First-principles data

Nb5IrRh4 [P4/mmm], (101) surface, 8.4 Å film
functional: DFT (r2SCAN)
surface energy σ: 2.68 J m-2

(100) Zn4HgSTe4 surface [Imm2], 8.5 Å slab
functional: hybrid DFT (HSE06)
surface energy σ: 0.24 J m-2